Within PBEsol ΔSCF on r2SCAN+rVV10 geometries, a C atom (bonded to 3 H and C) of intact adsorbed BuSH on bare (0001)-oriented ruthenium surface (coverage 0.99 × 10¹⁴ cm⁻²) (remark: not checked against measurements; at best metastable, as a reacted form is lower; the hole is probably overscreened in this small cell) is found to have a core-level C 1s binding-energy shift (relative to C bonded to 3 H and C in gaseous BuSH, after adding the adsorbate-free surface's work function) of -0.83 eV.

adsorbed CH2CHCH(CH2)O on Ir(111) was studied in rev-vdW-DF2, where its d_min(C–Ir), adsorbate C to surface Ir equals 2.12 Å, its d_min(O–Ir), adsorbate O to surface Ir equals 1.97 Å, its maximum C-C bond length within the adsorbate equals 1.53 Å and its C-O bond length of the adsorbed species equals 1.42 Å.

Within PBE0-D3(BJ)//ωB97X-D3(BJ), the gas-phase electron-impact dissociative ionization e + Co(CO)2(NO)(OH2) → Co(CO)(NO)(OH2)⁺ + CO + 2e (remark: not checked against measurements) is found to have a reaction threshold energy from thermochemistry at 0 K of 7.97 eV.

a (011)-oriented PtSi surface (space group Pnma, no. 62) (outer planes as cut: Pt2/Pt2/Si2/Si2 at depths of 0.0/0.4/1.2/2.2 Å, axes: 5.7 × 3.6 × 6.0 Å) was studied in r2SCAN+rVV10//rev-vdW-DF2 (remark: not checked against measurements), where its surface formation energy (at mid-range chemical potentials) equals 2.11 J/m2.

the reaction Mo((CH3)3CN)* → Mo* + (CH3)3CN* on Mo/Si-terminated tetragonal MoSi2(110) was studied in rev-vdW-DF2 (remark: this method puts whole depositions too far uphill), where its energy change of the surface reaction, each species adsorbed on its own equals -0.18 eV.

dissociative electron ionisation of an isolated IrH(PF3) molecule giving neutral Ir(PF3), H⁺ and 2 outgoing electrons was studied in B2GP-PLYP-D3(BJ)//ωB97X-D3(BJ) (remark: not checked against measurements; includes a large, rough spin-orbit shift), where its reaction threshold energy from thermochemistry at 0 K equals 16.29 eV.

Within CCSD(T)//ωB97X-D3(BJ), dissociative electron ionisation of an isolated C2F3I molecule giving neutral CFICF, F⁺ and 2 outgoing electrons (parent molecule: trifluoroiodoethylene) is found to have a reaction threshold energy from thermochemistry at 0 K of 22.68 eV.

Within harmonic transition-state theory on r2SCAN+rVV10//rev-vdW-DF2, the reaction AlHF2* → AlF2* + H* on Al-terminated RuAl(100) (remark: the same calculation in rev-vdW-DF2 missed its lab check on barriers) is found to have a log10 k_fwd (s⁻¹) at 200 °C of -1.0, a log10 k_fwd (s⁻¹) at 300 °C of 1.5, a log10 k_fwd (s⁻¹) at 400 °C of 3.3, a common logarithm of the rate constant of the back reaction in s⁻¹ per site, at 300 °C and unit coverages of 10.1 and a log₁₀ of the surface reaction probability per collision from the gas phase at 300 °C of 0.0.

oxygen vacancy in amorphous indium–gallium oxide (In:Ga atomic ratio 1:5) (N = 180 atoms, sample 6) was studied in DD-PBE0 + transition-state theory with r2SCAN prefactors (remark: a learned potential made the glass; not checked against measurements; corrected for the glass's own relaxation), where its log10 D (cm²/s) at 100 °C, EF at the CBM, with trapping in charge state 0 equals -46.2, its log10 D (cm²/s) at 200 °C, EF at the CBM, with trapping in charge state 0 equals -36.5, its log10 D (cm²/s) at 300 °C, EF at the CBM, with trapping in charge state 0 equals -30.2 and its log10 D (cm²/s) at 400 °C, EF at the CBM, with trapping in charge state 0 equals -25.8.

Within transition-state theory on HSE06-D3(BJ)//r2SCAN+rVV10, the etch step (*O)3SiF + COF2(g) → (*O)2SiF2 + *OCOF (COF2 breaking the Si-O back bond) on low-cristobalite SiO2(101) carrying 4.9 single silanol (≡Si–OH) sites per nm² (1.63 nm² surface cell) (remark: r2SCAN+rVV10 missed its lab check on barriers) is found to have a log₁₀ of the barrier-crossing rate (s⁻¹ per free site) from the gas phase at 25 °C and 1 Torr of -28.5, a log₁₀ of the barrier-crossing rate (s⁻¹ per free site) from the gas phase at 250 °C and 1 Torr of -16.0, a log₁₀ of the barrier-crossing rate (s⁻¹ per free site) from the gas phase at 600 °C and 1 Torr of -9.1, a log10 of the rate constant in s⁻¹ for reaction from the adsorbed state at 25 °C of -23.9, a log10 of the rate constant in s⁻¹ for reaction from the adsorbed state at 250 °C of -8.8 and a log10 of the rate constant in s⁻¹ for reaction from the adsorbed state at 600 °C of -0.7.

Within r2SCAN, O vacancy near the amorphous SiO2/amorphous InGaZnO4 interface (model 2) (z = 2.3 Å into amorphous InGaZnO4, with z = 0 at interface 1) (remark: one site in one model; one charge is only metastable; the defect moves or rebonds away from this site; an unsure charge correction; a lower structure may be missing; the same calculation in HSE06 missed its lab check) is found to have a (+2/+1) charge transition level above the VBM of amorphous InGaZnO4 of 3.45 eV.

Within rev-vdW-DF2, the loss of Br from Al(CH3CH(CH2)CH3)2Br* to form Al(CH3CH(CH2)CH3)2* + Br* on the Al-terminated (110) facet of γ-phase TiAl (remark: this method puts whole depositions too far uphill) is found to have an energy change of the surface reaction, each species adsorbed on its own of 0.06 eV.